DFT results

According to SG4, MgHg3S4 [C2/m] has a calculated band gap of 0.5 eV.
At the HSE12s level, Co4RhNiAl6 [Imm2] (-0.5% uniaxial strain along [001]) shows a net moment of 0.4 μB per atom.